When the initial uptake of MoF6 with no inhibitor on bare NiAl(110) versus amorphous Si3N4 with 4.3 NH2 and 4.3 NH per nm² (precursor at 10 Pa) is calculated with transition-state theory on optB88-vdW//r²SCAN+rVV10 (no better than guessing on published processes) (remark: r2SCAN+rVV10 missed its lab check on sticking probabilities; first steps on ideal surfaces, not a film's selectivity; one patch of a glass that a learned potential made; the limits are for a further step that takes 1 s or no time; the slab has a lower form; this approach missed its lab check on selectivity; uptake on NiAl(110) may be too high), the lower limit of log10(uptake rate on NiAl(110) / uptake rate on Si₃N₄) at 550 °C is 1.4 and the upper limit of log10 of the uptake rate on NiAl(110) over that on Si₃N₄ at 550 °C is 2.4.